crystal, symmetry, case, functional, remark, result, lab value
Zn2Ag2Sr3Sb4, No. 164, -, SOGGA, -, density of states N(E) averaged over approximately E_F ± 0.4 eV 0.115 states/eV per atom; Hill shear modulus 20.66 GPa; isotropic Young's modulus in the Voigt–Reuss–Hill (VRH) scheme 54.35 GPa; elastic stiffness constant C11 104.6 GPa; elastic stiffness constant C12 44.17 GPa; elastic stiffness constant C13 28.55 GPa, -
C4H5BrN2O, P-1, at 1 GPa, HSE06+D3(BJ), -, calculated band gap E_g 5.04 eV, -
SnNi2La2SiC2, No. 99, -, PET-OMat-S (machine-learned potential), -, lowest Γ-point phonon frequency excluding acoustic modes (imaginary reported as negative) 83.12 cm-1, -
Cr4CN, I-4m2, -, r2SCAN, -, density of states N(E) averaged over approximately E_F ± 0.2 eV 0.875 states/eV per atom, -
CuSbAs2, I-42d, -, HSE06, doubtful: it includes the strain energy of another functional's geometry, E_form 0.02 eV per atom, -
Tl2O2ClBr, Pmm2, -, HSE06+D3, -, V/N 22.4 Å^3/atom, -
SnAlPd2, No. 14, "under uniaxial strain of -2.4% in the [001] direction, other dimensions fixed", r2SCAN, doubtful, density of states N(E) averaged over approximately E_F ± 0.4 eV 0.251 states/eV per atom; strain energy 6.263 meV/atom, -
Rh12NbHf3, No. 229, P = 4 GPa, PBEsol, -, V/N 14.4 Å^3/atom, -
Ge2S3H2, No. 148, -, r²SCAN+D3(BJ), -, electron effective mass 0.75 m0, -
Ba2Cu2Cd2Te5, C2/m, -, SevenNet-0 (machine-learned potential), -, lowest Γ-point phonon frequency excluding acoustic modes (imaginary reported as negative) 34.49 cm-1, -
AgSr2O2Cl, No. 166, -, SevenNet-l3i5+D3(BJ) (machine-learned potential), -, "elastic stiffness constant C44 12.78 GPa; Poisson's ratio ν_H in the Hill approximation 0.363; polycrystalline longitudinal sound velocity 4.245 km/s; speed of sound (shear waves, polycrystal) 1.970 km/s; Debye temperature derived from elastic moduli 235.5 K", -
Sr2RhAl, R3m, -, MS2, doubtful: it includes the strain energy of another functional's geometry, E_form -0.37 eV per atom, -
C4H5IN2O, P-1, at 4 GPa, PBE0-1/3, -, calculated lowest direct bandgap 5.947 eV, -
Rh2NpGe2, No. 139, -, LDA, -, density of states N(E) averaged over approximately E_F ± 0.2 eV 2.126 states/eV per atom; electron spin polarization in an energy window around E_F 77.13 %; maximum site-projected spin moment 3.533 Bohr magnetons, -
GaMnSi, No. 62, -, MACE-MPA-0 (machine-learned potential), -, V/N 12.4 Å^3/atom, -
NaMg4PAs2, P4/mmm, -, r2SCAN, -, E_form -0.70 eV per atom, -
PbIn3Ru2, No. 51, -, r²SCAN+SOC, -, V/N 21.6 Å^3/atom, -
Zn2CoMn, No. 139, P = 6 GPa, r2SCAN, -, V/N 12.2 Å^3/atom, -
Li2AlGaSSe3, P1, -, PBEsol, -, calculated lowest direct bandgap 2.690 eV, -
C8H4I2O2, C2/c, -, r²SCAN+D3(BJ), -, average I-site bond length (first coordination sphere) 2.071 angstrom, -
HfMoVTe6, P3m1, -, rev-vdW-DF2, -, density of states N(E) averaged over approximately E_F ± 0.2 eV 0.583 states/eV per atom; electron spin polarization in an energy window around E_F 36.42 %; maximum site-projected spin moment 1.311 Bohr magnetons, -
PtSi2O4, No. 14, "ε_[100] = -2%, uniaxial", r²SCAN+rVV10, -, V/N 10.4 Å^3/atom, -
Cu2Pt3Ba, No. 191, "ε_[0001] = +1.2%, uniaxial", LDA, -, V/N 17.2 Å^3/atom, -
CuLiPt2Mn4, No. 21, -, r2SCAN, -, E_form -0.46 eV per atom, -
Mo3Cr3Ge2, No. 155, -, PBEsol, -, density of states N(E) averaged over approximately E_F ± 0.2 eV 0.663 states/eV per atom, -
TiCuAl2, P4/mmm, on the lattice of TiPtAl2, MACE-MPA-0 (machine-learned potential), -, Hill shear modulus 43.58 GPa; isotropic Young's modulus in the Voigt–Reuss–Hill (VRH) scheme 113.2 GPa; elastic stiffness constant C11 157.6 GPa; elastic stiffness constant C12 49.06 GPa; elastic stiffness constant C13 83.45 GPa; elastic stiffness constant C33 102.2 GPa, -
Mo3Ti4, No. 8, biaxially strained by +1% in the (010) plane, PBEsol, -, density of states N(E) averaged over approximately E_F ± 0.2 eV 1.192 states/eV per atom; strain energy 2.766 meV/atom; mean in-plane stress (negative in compression) 2.695 GPa, -
PtW4S10, No. 12, -, r²SCAN+rVV10, -, V/N 18.9 Å^3/atom, -
TeO2F2, No. 123, -, rev-vdW-DF2, -, calculated band gap E_g 0.00 eV, -
rutile TiO2, P42/mnm, -, WC, -, calculated band gap E_g 1.85 eV, "band gap = 3.0 eV (rutile, direct)"
MnCuCoAl, F-43m, -, LDA, -, density of states N(E) averaged over approximately E_F ± 0.2 eV 0.758 states/eV per atom; mean Fermi speed 3.578 10⁵ m/s; electron spin polarization in an energy window around E_F -25.29 %; maximum site-projected spin moment 2.713 Bohr magnetons, -
Hg3Ru2Y, No. 191, -, rev-vdW-DF2, -, density of states N(E) averaged over approximately E_F ± 0.2 eV 0.988 states/eV per atom; electron spin polarization in an energy window around E_F -7.35 %; maximum site-projected spin moment 0.757 Bohr magnetons, -